Compound, Space group, System, Functional, Remark, Result
H interstitial in low-density amorphous InGaZnO4 (5.24 g/cm³), -, independent structural model 2 with 168 atoms, r²SCAN + transition-state theory, "a learned potential made the glass; the activation energy is too high, to judge by measurements", "log₁₀ D_eff (cm² s⁻¹) at 100 °C, accounting for trapping in charge state -1, with the Fermi level at the conduction-band minimum -15.6; log₁₀ D_eff (cm² s⁻¹) at 200 °C, accounting for trapping in charge state -1, with the Fermi level at the conduction-band minimum -12.9; log₁₀ D_eff (cm² s⁻¹) at 300 °C, accounting for trapping in charge state -1, with the Fermi level at the conduction-band minimum -11.1; log₁₀ D_eff (cm² s⁻¹) at 400 °C, accounting for trapping in charge state -1, with the Fermi level at the conduction-band minimum -9.9"
zinc-blende AsIn, F-43m, "Fe_In, charge state 0, 5 unpaired spins", HSE06 hybrid DFT, one k-point may split these falsely by several percent, on-site IFC of Fe (softest axis) 7.5 eV/Å²; on-site force constant of Fe along the intermediate principal axis 7.5 eV/Å²; on-site force constant of Fe along the stiffest direction 7.8 eV/Å²